Calculated properties

| Crystal | Symmetry | Case | Functional | Remark | Result |
|---|---|---|---|---|---|
| Ni substituting for Al at the Σ9 (221)[1-10] symmetric tilt grain boundary in CsCl-type NiAl | - | 1.35 solute atoms per nm² | r²SCAN | a lower structure may exist | shortest nickel-nickel distance 2.35 Å; shortest Ni-Al contact 2.40 Å; net Bader charge of the Ni solute atom -0.62 e; grain boundary expansion relative to the clean boundary, measured along the boundary normal -0.05 Å |
| MnP-type NiSi | Pnma | - | rev-vdW-DF2 | - | closest Ni–Ni separation 2.667 Å; nearest Ni–Si separation 2.278 Å; closest Si–Si separation 2.681 Å |
| Σ17 (410)[001] symmetric tilt grain boundary in fluorite NiSi2 | - | - | r²SCAN | a lower structure may exist | shortest nickel-nickel distance 2.51 Å; shortest Ni-Si contact 2.23 Å; shortest silicon-silicon distance 2.27 Å |